Calculated properties

Ni2Se3 in Pmmn / r2SCAN+rVV10 / ρ: 5.70 g/cc / cohesive energy Ec: 3.83 eV per atom
KNa2BiO4 in P2/c / QSGW / theoretical bandgap energy: 4.52 eV